r²SCAN predicts that a neutral vacant Fe site in trigonal sodium iron aluminum hydride (NaFeAlH₆) (P312, No. 149) (supercell size: 72 atoms) (remark: doubtful: the run may have ended in a false, metastable or unconverged electronic or spin state) has a net spin magnetisation per cell of 2 μ_B and a maximum local spin moment of 0.365 μ_B.
r²SCAN predicts that a neutral vacant Cd site (site 1 of 3) in monoclinic cadmium zinc oxide (Cd₃Zn₄O₇) (Cm, No. 8) (supercell size: 28 atoms) has a net spin magnetisation per cell of 1.977 μ_B and a maximum local spin moment of 0.433 μ_B.
r²SCAN gives a F dopant on an O site (site 1 of 4) in β-Cu₃V₂O₈ (1/16 substitution) (remark: not the ground state; doubtful: two programs disagree under PBEsol) a net spin magnetisation per cell of 5 μ_B.
LDA gives a B dopant on a Ge site in thortveitite-type In₂Ge₂O₇ (1/6 substitution) a net spin magnetisation per cell of 1 μ_B and a maximum local spin moment of 0.449 μ_B.
GGA-PBEsol gives a neutral vacant Mn site in rhombohedral potassium manganese bromide (K₄MnBr₆) (R-3c, No. 167) (supercell size: 44 atoms) a net spin magnetisation per cell of 13 μ_B and a maximum local spin moment of 4.186 μ_B.
GGA-PBEsol predicts that a neutral vacant H site in tetragonal K₃H₂F (I4/mmm, No. 139) (supercell size: 30 atoms) has a net spin magnetisation per cell of 1 μ_B and a maximum local spin moment of 0.021 μ_B.
r2SCAN+rVV10 predicts that a neutral vacant I site (site 2 of 2) in orthorhombic NbCl₂I₂ (Immm, No. 71) (supercell size: 40 atoms) has a net spin magnetisation per cell of 1 μ_B and a maximum local spin moment of 0.158 μ_B.
HSE06 predicts that a neutral K vacancy in K2Pb2O3 (I213) (28-atom cell) (remark: doubtful) has a net spin magnetisation per cell of 0.000 μ_B and a maximum local spin moment of 0.000 μ_B.
PBEsol0 gives a neutral vacant Ga site (site 2 of 4) in monoclinic ordered In₀.₂Ga₀.₈As₀.₂Sb₀.₈ (Cm, No. 8) (supercell size: 30 atoms) (remark: doubtful) a net spin magnetisation per cell of 1 μ_B.
r2SCAN+D3(BJ) gives a neutral vacant Sb site in tetragonal SbVO₄ (I4₁md, No. 109) (supercell size: 24 atoms) a net spin magnetisation per cell of 3 μ_B and a maximum local spin moment of 1.242 μ_B.
r²SCAN gives a Mo dopant on a Zn site in stannite-type Cu₂ZnSiTe₄ (1/4 substitution) (remark: doubtful: the moment doesn't fit the electron count, so bands are partly filled on this k-mesh) a net spin magnetisation per cell of 1.852 μ_B and a maximum local spin moment of 1.343 μ_B.
r²SCAN gives a vanadium dopant on a Si site (site 2 of 2) in orthorhombic SiO₂ (Ibam, No. 72) (1/12 substitution) a net spin magnetisation per cell of 1 μ_B and a maximum local spin moment of 0.789 μ_B.
vdW-DF2 predicts that Ni substituting for Co in Ba2CoSi2O7 (P-421m) (1 in 4) has a net spin magnetisation per cell of 11 μ_B and a maximum local spin moment of 2.566 μ_B.
r2SCAN+rVV10 predicts that an Al dopant on a S site in rhombohedral gallium sulfide (GaS) (R-3m, No. 166) (1/26 substitution) has a net spin magnetisation per cell of 1 μ_B and a maximum local spin moment of 0.142 μ_B.
GGA-PBEsol predicts that an I dopant on a Se site (site 2 of 4) in monoclinic KAsSe₂ (Cc, No. 9) (1/16 substitution) has a net spin magnetisation per cell of 1.002 μ_B and a maximum local spin moment of 0.199 μ_B.
HSE12s predicts that a Ta dopant on a Nb site (site 3 of 4) in orthorhombic Nb₄V₃C₂N₅ (Imm2, No. 44) (x_Ta = 25%) has a net spin magnetisation per cell of 3.845 μ_B and a maximum local spin moment of 1.645 μ_B.